{"formula": "Sc₂TiRh₅B₂", "sg": "P4/mbm", "case": "lanthanum-for-scandium substitution, 1 in 8", "xc": "DFT-HSE06", "electronic DOS in a window of about ±0.4 eV centered on the Fermi energy [states/eV per atom]": 0.202}
{"formula": "Sc₂SiTe", "sg": "R3̄m", "xc": "PET-MAD-S 1.6 (machine-learned potential)", "Hill shear modulus [GPa]": 45.16, "Young's modulus (Voigt–Reuss–Hill average) [GPa]": 109.1, "C11 [GPa]": 115.5, "C12 [GPa]": 27.55, "C13 [GPa]": 40.14, "C33 [GPa]": 114.3}
{"formula": "KTaO3", "sg": "Cmmm", "case": "neutral O vacancy (site 2 of 3), 40-atom cell", "xc": "TASK", "remark": "doubtful: the moment doesn't fit the electron count, so bands are partly filled on this k-mesh", "M_tot per cell [μ_B]": 1.346, "maximum site-projected spin moment [μ_B]": 0.210}
{"formula": "La₃FeC₃", "sg": "Cmcm", "case": "(001) slab, 5.4 Å film", "xc": "HSE12s", "electronic DOS in a window of about ±0.2 eV centered on the Fermi energy [states/eV per atom]": 0.309, "spin polarisation of the electronic states near the Fermi level [%]": 39.16, "maximum site-projected spin moment [μ_B]": 2.324}
{"formula": "Tl₂ZnF₄", "sg": "I4/mmm", "case": "(100) slab, 8.2 Å film", "xc": "HISS", "CBM depth below vacuum [eV]": 2.03}
{"formula": "Fe2Co3Ni2", "sg": "C2/m", "xc": "DFT-HSE06", "computed electronic band gap [eV]": 0.00}
{"formula": "ScNiSi3", "sg": "Cmmm", "case": "neutral Si vacancy (site 3 of 3), 50-atom cell", "xc": "r²SCAN+rVV10", "electronic DOS in a window of about ±0.4 eV centered on the Fermi energy [states/eV per atom]": 0.283}
{"formula": "Ag₂SnSb", "sg": "P2₁/m", "case": "neutral antisite silver on the tin sublattice, 32-atom cell", "xc": "r²SCAN+SOC", "electronic DOS in a window of about ±0.4 eV centered on the Fermi energy [states/eV per atom]": 0.349}